splitting of CH2CH* into co-products CH2* and CH* on the (321) face of molybdenum by rev-vdW-DF2 (remark: the barrier may be too low, as DFT didn't follow the whole path) → carbon–carbon distance in the transition structure (bond being broken) 2.10 Å, ν_imag of the transition state (magnitude, slab frozen) 259 cm^-1, net atomic Bader charges summed over the adsorbate in the transition state -1.40 e, ΔZPE‡ (forward) -0.08 eV
monoclinic HfO2, complex formed by Mg at the Hf position and Cu in an interstitial position, lowest formation energy configuration for each q by HSE (remark: not checked against measurements) → acceptor level (0/−1) above E_v 3.18 eV, dε(0/-1)/dP, referenced to the VBM 6 meV/GPa, pressure coefficient of the (0/-1) transition level relative to the conduction band, as depth below the CBM -6 meV/GPa
interstitial O in amorphous In-Ga-Zn oxide (In:Ga:Zn = 2:1:2), mean over sites, Fermi level at the conduction band minimum, against ½O2 by HSE06 (relaxed in HSE06) (remark: a learned potential made the glass; not checked against measurements, and a related check on crystals missed) → E_form, charge state 0 0.88 eV, E_form, charge state -1 0.58 eV, E_form, charge state -2 -0.62 eV
SOCl → SO + Cl (gas phase) by B2GP-PLYP-D3(BJ)//ωB97X-D3(BJ) (remark: not checked against measurements) → BDE(0 K) 2.21 eV
the (11-24) twin boundary in WC-type TaN by PBEsol + Landauer transport (remark: the same calculation in r2SCAN missed its lab check on pure metals' clean boundaries; sensitive to the cell, as the crystal has few channels) → RA product 162 fΩ m², mean electron reflectance 85.1 %, ballistic Landauer conductance per unit area 0.005242 ×10¹⁵ S/m²
monoclinic ZrO2 (P2_1/c, No. 14), complex formed by Al at the Zr position and an O-site vacancy, charge state +1, at the O site coordinated by 3 Zr at 2.05–2.16 Å by r²SCAN (remark: such values missed their lab check) → initial-state O 1s core-level binding energy shift relative to the pristine crystal for an atom 1.8 Å from the defect center 0.19 eV, initial-state O 1s core-level binding energy shift relative to the pristine crystal for an atom 2.0 Å from the defect center -0.03 eV, initial-state O 1s core-level binding energy shift relative to the pristine crystal for an atom 2.2 Å from the defect center 0.01 eV, initial-state O 1s core-level binding energy shift relative to the pristine crystal for an atom 2.4 Å from the defect center -0.19 eV, initial-state O 1s core-level binding energy shift relative to the pristine crystal for an atom 2.5 Å from the defect center -0.06 eV, initial-state O 1s core-level binding energy shift relative to the pristine crystal for an atom 3.1 Å from the defect center 0.18 eV
gas-phase reaction InEt3 + HF → InEt2F + C2H6 by PBE0-D3(BJ) → imaginary frequency of the transition state (absolute value) 667 cm^-1, R_TS(F-H) for bond breaking 1.092 Å, R_TS(In-C) for bond breaking 2.376 Å, r‡(C···H), forming 1.507 Å, r‡(In···F), forming 2.337 Å
bare (10-10) face of AlN, O atom (in C5H7O2; bonded to C, and to Al of the surface; O-C 1.41 Å, O-surface Al 1.76 Å) of reacted acetylacetone (enol) (split into C5H7O2 (on Al and N) and H (on N)), adsorption density 1.08 nm⁻² by r2SCAN ΔSCF on r2SCAN+rVV10 geometries (remark: not checked against measurements; other products may be lower) → O 1s XPS chemical shift from O bound to C in gas-phase acetylacetone (Hacac) -1.86 eV, initial-state part of the O 1s shift (relative to O bonded to C in gaseous Hacac) -0.76 eV, final-state (screening) part of the O 1s shift (relative to O bonded to C in gaseous Hacac) -1.10 eV
alpha-quartz SiO2 (P3221), B on Si's site next to P on Si's site, charge +1, spin 1/2, about C1 symmetry, nucleus: O with 1 B at 1.46 Å and 1 Si at 1.67 Å, 2.17 Å from the atom with the most spin by HSE → oxygen-17 hyperfine interaction tensor eigenvalue closest to zero 17.2 MHz, ¹⁷O principal hyperfine coupling constant (middle by magnitude) 17.4 MHz, ¹⁷O A-tensor eigenvalue of largest magnitude -197 MHz, core-polarisation term of the isotropic ¹⁷O HFCC 59.7 MHz
Cl at the Σ7 (111) twist grain boundary in fcc Cu, 0.86 at/nm² of solute by RPBE (remark: the same calculation in r2SCAN missed its lab check) → most negative segregation energy among the sites, from the most stable site in bulk Cu (negative = attractive) -0.50 eV
(0001) surface of β-Si3N4 covered by 6.0 NH2 and 6.0 NH per nm², reaction Hf-N-H* + SiH2Cl2 → Hf-N-SiH2Cl* + HCl (next cycle's ligand exchange; following N-H* + HfCl4 → N-HfCl3* + HCl and then N-HfCl3* + NH3 → N-HfCl2(NH2)* + HCl and then N-HfCl2(NH2)* + NH3 → N-HfCl(NH2)2* + HCl and then N-HfCl(NH2)2* + NH3 → N-Hf(NH2)3* + HCl; the grafted Hf is bonded to one N and two NH2 of the surface), 1.50 nm² supercell by ωB97M-V//r2SCAN+rVV10 (remark: not checked against measurements) → ΔE_ads before reaction (negative if bound) -1.82 eV, reaction energy at the most stable site found, from separated reactants to separated products -0.45 eV
sinoite (Si2N2O), complex formed by antisite O on the N sublattice and a N-site vacancy, charge +1, spin 1/2, about C1 symmetry, nucleus: O with 2 Si at 1.62 to 1.65 Å, 3.94 Å from the atom with the most spin by HSE (remark: this charge is never the stable one) → N_p↑ − N_p↓ in the atom's PAW sphere 0.012 electrons